First-principles data

monoclinic zirconia [P2_1/c, No. 14], La_Zr–Nb_Zr pair, charge +1, spin 1/2, about C1 symmetry, nucleus: Zr with 7 O at 2.03 to 2.26 Å, 2.26 Å from the atom with the most spin; PBEsol on HSE06 geometries (remark: a lower, rearranged state exists; the isotropic part is numerically unsure by about 3 MHz; the isotropic part lacks core polarization); ⁹¹Zr isotropic hyperfine coupling constant 4.44 MHz
HfZrO4 [Pc], F on O's site next to La on Hf's site, polar orthorhombic phase, Hf and Zr in alternate (001) planes, charge +1, spin 1/2, on the O site with 1 Hf and 2 Zr at a mean 2.11 Å, about C1 symmetry, nucleus: Zr with 7 O at 2.01 to 2.35 Å, 2.11 Å from the atom with the most spin; r²SCAN on HSE06 geometries (remark: a lower, rearranged state exists; the isotropic part is numerically unsure by about 3 MHz; the isotropic part lacks core polarization; in a test radical the isotropic part was over 25% off the all-electron value); ⁹¹Zr isotropic hyperfine coupling constant 11.7 MHz